First-principles data

KTcO3 (potassium technetium oxide) [P21/m, monoclinic] | PBEsol | formation energy: -1.65 eV per atom
Ni [Fm-3m], neutral H interstitial, 27-atom cell | r²SCAN | density of states within about 0.4 eV of the Fermi level: 1.186 states/eV per atom | spin polarisation near the Fermi level: -75.83 % | net spin moment of the cell: 19.33 μB | largest spin moment on one atom: 0.769 μB
CaCo2B2N [I4/mmm], (100) surface, 6.9 Å film | r2SCAN+rVV10 | surface energy: 2.30 J/m²
silicon ditelluride, 2D sheet | PBEsol (remark: doubtful: it relaxed to a cell whose proportions differ from the given one's by over 8%) | electron affinity: 3.88 eV